Calculated properties

HfRhAl2 (space group #63) by r2SCAN -> avg. Bader vol. (Hf) 15.2 Å3, avg. Bader vol. (Rh) 30.0 Å3, avg. Bader vol. (Al) 10.5 Å3
Sc3ZrNi4 (space group R-3m) by r2SCAN -> CIE L* 68, a* coordinate in CIELAB color space 0.00, colour coordinate b* -3, CIELAB chroma C* 3